cubic Cu (copper) (space group Fm-3m, no. 225), substitutional-interstitial Ni-O pair (Ni on the Cu site), 108-site cell, d<sub>pair</sub> = 1.87 Å, 4 host neighbors in common, CN(O–Cu) = 5 by r2SCAN meta-GGA → excess relaxation volume of the pair over the two separated defects combined -0.3 Å3, max. displacement of a matrix atom 0.18 Å, partial charge on nickel from Bader analysis 0.15 e, shortest nickel-copper distance 2.45 Å, distance of the nickel atom from its nominal lattice position 0.14 Å, partial charge on oxygen from Bader analysis -1.13 e